crystal	symmetry	method	remark	result
Zr2WN3	C2/m	DFT-r2SCAN	-	average volume per atom 11 Å³/atom
rhombohedral Cd2Mn5Te7	R3m, no. 160	DFT-r2SCAN	not the ground state	volumetric mass density 4.985 g/cc; mean nearest-neighbour (NN) spacing 2.765 angstrom; a-axis lattice constant 4.550 angstrom; c 77.63 angstrom; average distance from the Mn site to its 4 nearest neighbors 2.765 angstrom